First-principles data

Crystal  System  Functional  Remark  Excess stress per face along the cell's 5.22 Å edge (positive if tensile) [N/m]  Excess stress per face perpendicular to the cell's 5.22 Å edge (positive if tensile) [N/m]  Magnitude of the shear excess stress per face along the cell's 5.22 Å edge [N/m]
free-standing HfO2 slab (parent phase: polar orthorhombic Pca21, orientation: (011), cation layers: 8)  top and bottom surfaces each with 1 adsorbed H2O per 37 Å² cell, polar direction c  r2SCAN+rVV10  not checked against measurements; includes the effect of the field from its faces' net charge  -1.34  0.46  0.07